antipolar orthorhombic (Pbca) HfO₂ doped with 12.5 cat.% Nd, charge-compensated by oxygen vacancies on 3.12% of the O sites, stress-free, one quasi-random Hf28Nd4O62 cell by r²SCAN+rVV10 => average effective coordination number of Nd 7.0, mean bond length at Nd sites 2.375 Å, average effective coordination number of Hf 6.5, mean bond length at Hf sites 2.125 Å, average effective coordination number of O 3.3, mean bond length at O sites 2.139 Å